First-principles data

Task: estimate the DLPNO-CCSD(T)/CBS//B3LYP-D4 plus ωB97M-V/SMD solvation result for the CH₃C(O)OOH + SiF₂(OH)(CH₃) reaction yielding CH₃COOH + SiF₂(OH)(OCH₃) in water (1 mol dm⁻³ in pure water, undissociated forms, no explicit solvent) (remark: checked against only a few measurements).
Answer: free-energy change ΔG from reactants to products at 25 °C -327.0 kJ mol⁻¹

Task: estimate the DFT (r2SCAN) result for Nb impurity in dinickel silicide (Ni₂Si) [Pnma, No. 62] (chemical-potential range limited by precipitation of the pure elements or by vacancies forming spontaneously, without other compounds as competing phases) (remark: this method missed its lab check).
Answer: Ni-rich equilibrium activation enthalpy of diffusion via V_Ni, with its most stable site as the zero of energy 3.44 eV and equilibrium E_a for Ni-vacancy-assisted diffusion from the ground-state site, Si-rich 1.93 eV

Q: What does HSE06 on r²SCAN geometries give for an O atom (bonded to 1 In, 1 Ga and 1 Zn; 2.55 Å from the defect) at interstitial H (charge +1; as a hydroxyl; nearest metals Ga at 2.3 Å, Zn at 2.4 Å, Zn at 2.4 Å, Ga at 2.7 Å and Ga at 3.0 Å) in amorphous mixed oxide of indium, gallium and zinc in the atomic proportions 1:4:1 (remark: such values missed their lab check; a learned potential made the glass)?
A: The C_Q(¹⁷O) is 5.72 MHz.

Task: estimate the hybrid DFT (HSE06) result for an interface-adjacent O vacancy for o-Hf₀.₅Zr₀.₅O₂(100) on a-Al₂O₃ (distance from interface 1 into o-Hf₀.₅Zr₀.₅O₂: 5.9 Å, site bonded to 1 hafnium and 2 zirconium atoms) (remark: one site in one model; a metastable level; this method missed its lab check).
Answer: optical (0 → -1) transition level above the o-Hf₀.₅Zr₀.₅O₂ VBM 5.86 eV, structural relaxation energy after vertical charging, q = 0 to q = -1 0.77 eV, optical (-1 → 0) transition level above the o-Hf₀.₅Zr₀.₅O₂ VBM 4.18 eV, structural relaxation energy after vertical charging, q = -1 to q = 0 0.91 eV and offset ΔQ of the potential energy minima in the configuration coordinate diagram, 0/-1 3.0 amu^½ Å

Q: What does LDA on r²SCAN+rVV10 geometries give for (0001)-oriented wurtzite AlN between shorted (111)-oriented platinum electrodes (8 cation planes thick, fcc Pt strained to fit the film, abrupt single-domain model, with 1 N added for each outermost cation at its top interface) (remark: not checked against measurements; an electrode reconstructed)?
A: The shift in the average of the top and bottom electron barriers on switching the polarization from down to up is -0.82 eV and the energy difference between the two polarisation directions (upward minus downward) is -1.12 J/m^2.

Q: What does PBEsol + defect scattering theory give for V_Al-Ruᵢ in Al₃Ni₂ [P3̄m1, No. 164] (vacancy on the 1a Al site, in a hole beside the vacant site) (remark: not checked against measurements)?
A: The isotropic average of the dilute-limit defect resistivity per at.% is 29.1 μΩ cm per at.%.

Q: What does hybrid DFT (HSE06) give for an O vacancy near the interface of SiO2 on the polar faces of GaN (3.0 Å into the amorphous SiO2 from interface 1, the Ga face, (0001), of GaN against SiO2, total charge +1, reaction: Si-H-Si → Si-Si + H on a nearby anion) (remark: one path at one site in one model; the products have a lower arrangement; not checked against measurements)?
A: The reverse reaction barrier is 1.69 eV and the energy of the final state relative to the initial state is 0.54 eV.

Q: What does DD-RSH-CAM give for P on Pb's site in galena (PbS) [Fm-3m]?
A: The nearest-neighbor P-S distance (charge state +1) is 2.14 Å and the off-center distance of the P dopant, charge state +1 is 0.58 Å.

Task: estimate the r²SCAN+rVV10 on rev-vdW-DF2 geometries result for an ordered monolayer of the sulfonic acid C10H5F17O3S (R-SO3H → RSO3* + H*, R = 1H,1H,2H,2H-perfluorodecyl, H* on a surface anion) on unpassivated (010) face of β-Ga₂O₃ (molecules packed at 2.91 per nm², 2 to a cell) (remark: not checked against measurements; the uncoated surface has a lower, rebuilt form).
Answer: reaction energy per molecule relative to the uncoated surface and gas-phase molecules (negative = favorable) -4.02 eV

Task: estimate the binary-encounter-Bethe (BEB) theory on Hartree-Fock orbitals with an ωB97M-V threshold result for gaseous AlH2(iBu) (name: dihydrido(isobutyl)aluminium) (remark: this method missed its lab check).
Answer: peak electron-impact TICS 14.7 Å²

Task: estimate the RPBE on rescaled r²SCAN geometries result for the bound He–vacancy pair, with the vacancy on the Zr site, in zirconium(III) nitride (ZrN) [Fm3̄m, No. 225] (nearest neighbors of He: 6 N) (remark: not checked against measurements).
Answer: ZPE-uncorrected E_bind(He_i–vacancy) with attraction taken as positive 3.31 eV and energy released when the vacancy captures an interstitial He atom (positive if exothermic, with r²SCAN zero-point correction) 3.36 eV

Task: estimate the hybrid DFT (HSE06) result for the point defect Cd_Si in β-trisilicon tetranitride (charge -1, spin 1/2, about Cs symmetry, nucleus: Si with 4 N at 1.72 to 1.73 Å, 1.73 Å from the atom with the most spin, the lower in isotropic coupling's size of 2 such) (remark: the isotropic part lacks core polarization).
Answer: Fermi-contact hyperfine coupling a for silicon-29 28.0 MHz and A_dip(²⁹Si) (A∥ = A_iso + 2A_dip) 0.51 MHz

Q: What does transition-state theory on PBEsol give for an Ag adatom on Ir(110) (remark: the same calculation in r2SCAN+rVV10 missed its lab check on barriers; the prefactor is assumed, and may be tenfold off)?
A: The rate constant k_ex(25 °C) per path for exchange with a surface atom is 4.5e-13 s⁻¹, the rate constant k_ex(100 °C) per path for exchange with a surface atom is 4.1e-08 s⁻¹, the rate constant k_ex(250 °C) per path for exchange with a surface atom is 0.018 s⁻¹ and the rate constant k_ex(400 °C) per path for exchange with a surface atom is 25 s⁻¹.

Q: What does r²SCAN+rVV10 give for a Pbcn HfO₂ (111) slab in vacuum (5 cation layers) (HF adsorbed on both surfaces at 1 per 48 Å² each, indexed to lattice parameters 4.9, 5.7 and 5.2 Å) (remark: not checked against measurements; the bare film is only metastable; it may have no barrier to the lower form; sensitive to the arrangement of H; only metastable)?
A: The ionization energy shift with respect to the bare film (referenced to the bulk band edge, average of both faces) is 0.18 eV.

Task: estimate the DFT (r2SCAN) result for Ga_Si-Al_Si in elemental silicon (Si) (spin-polarized, total moment 1 μB at charge state -1 and 0 μB at charge state -2) (remark: the pair isn't bound at some charges).
Answer: generalized coordinate change ΔQ, charge states -1/-2 1.52 amu^½ Å and peak atomic displacement for the -1/-2 charge-state pair 0.12 Å

Task: estimate the ωB97M-V/SMD//B3LYP-D4 with 12 explicit outer waters plus a DLPNO-CCSD(T) correction found without them result for the aqueous complexation reaction [Au(C₃H₄N₂)(H₂O)₃]3+ + C₃H₄N₂ = [Au(C₃H₄N₂)₂(H₂O)₂]3+ + H₂O (ligand, in any protonation state: pyrazole) (remark: the same calculation in ωB97M-V/SMD missed its lab check; the method's mean absolute error on like measurements is 2.3 log units).
Answer: base-10 logarithm of the binding constant K at 25 °C 9.9

Q: What does HSE06//r²SCAN+rVV10 give for SrO-terminated tetragonal SrTiO₃(001), hydroxylated and reconstructed, with bridging OH (two Sr each) and lattice OH, plus 6.6 adsorbed HF per nm² (simulation cell with a 1.21 nm² cross-section parallel to the surface) (remark: a rebuilt layer, which a real surface needn't reach)?
A: The vacuum-referenced VBM of the slab's upper half is -6.86 eV and the vacuum-referenced CBM projected on the upper half of the slab is -3.05 eV.

Q: What does PBEsol ΔSCF on r²SCAN+rVV10 geometries give for an O atom (in C4H11O3Si; bonded to H and Si; accepting an H bond from O, donating an H bond to O) of the adsorbed product of the step O-Si(OEt)3* + H2O → O-Si(OH)(OEt)2* + EtOH (earlier: Si(OEt)4 binds at O-H and loses OEt as EtOH) on amorphous InGaZnO₄ surface at a coverage of 6.9 OH per nm² (at a coverage of 0.86/nm²) (remark: not checked against measurements; one small patch, and a learned potential made the glass; the surface is metastable, as it has a lower form; the product may have lower forms)?
A: The O 1s core-level shift with respect to O bound to 2 H atoms in gaseous H₂O is -3.54 eV.

Q: What does DD-r²SCAN give for the point defect Be_Al in sapphire (aluminum(III) oxide) (spin-polarized, total moment 2 μB at charge state +1 and 1 μB at charge state 0) (remark: from an extrapolated curve; such barriers missed their lab check, and real ones can be far lower)?
A: The classical barrier to hole trapping by the defect in charge state 0, from configuration-coordinate curves is 0.03 eV.

Task: estimate the rev-vdW-DF2 on r²SCAN+rVV10 geometries result for Nb/1H-MoSe₂ free-standing monolayer with a four-Se vacancy cluster made of two adjacent empty columns (one Nb atom) (remark: the same calculation in r2SCAN+rVV10 missed its lab check; at its deepest site the atom has taken the place of one Mo, which it pushed off).
Answer: E_sheet + E_free atom − E_sheet+atom at the most stable site 6.98 eV and most favourable site energy, adatom on the perfect sheet taken as zero -4.52 eV

Q: What does hybrid DFT (HSE06) give for the point defect F_O in hafnon (hafnium(IV) silicate) (spin-polarized, total moment 0 μB at charge state +1 and 1 μB at charge state 0) (remark: one charge is never the lowest (negative U); the carrier changes its orbital on the way; one vibration describes it poorly; such barriers missed their lab check, and real ones can be far lower)?
A: The classical barrier to hole trapping by the defect in charge state 0, from configuration-coordinate curves is 2.40 eV.

Task: estimate the DFT (r2SCAN) result for heavily doped InSb (F-43m) with 1.56% substitution of In by Si ([Si] = 2.3×10²⁰ cm⁻³) (neutral dopants in a periodic supercell, lattice constants fixed at the undoped r2SCAN+rVV10 values, without SOC) (remark: not checked against measurements; the sampled k-points may miss some valleys).
Answer: height of the Fermi level above the conduction band bottom in the undoped crystal with the same free-electron density and a uniform neutralising background 0.841 eV

Q: What does DFT (r2SCAN) give for the bound Cl–vacancy pair, with the vacancy on the Si site, in moly disilicide (MoSi₂) [I4/mmm, No. 139] (Cl neighboring 5 Mo and 9 Si, vacancy creation included, reference states: Cl₂(g) for added Cl, elemental silicon for removed Si) (remark: not checked against measurements; vacancy energies converge slowly with the cell's size in this crystal)?
A: The heat of solution without zero-point correction is 3.70 eV and the zero-point-corrected energy of solution ΔE_sol is 3.73 eV.

Q: What does LAK on r²SCAN geometries give for a Ga atom (neighbours O at 1.88 and 1.90 Å; H at 1.62 Å; nearest metal Zn at 3.07 Å; 1.62 Å from the defect) with the most spin in its sphere at an O vacancy with one H 2.8 Å away (charge 0; as H on metal; the missing O was bonded to 2 In and 1 Ga; the metals nearest to the vacant site are Ga at 1.8 Å, Ga at 2.3 Å, In at 2.4 Å, Zn at 2.5 Å and In at 2.9 Å) in amorphous mixed oxide of indium, gallium and zinc in the atomic proportions 4:2:3 (remark: a learned potential made the glass; it may ionize in a larger cell; this form is never the stable one in HSE06)?
A: The atomic s spin population ρ_s in the PAW sphere is 0.136 electrons, the spin-up minus spin-down p occupancy of the atom's PAW sphere is 0.129 electrons and the d spin density integrated over the atom's PAW sphere is -0.001 electrons.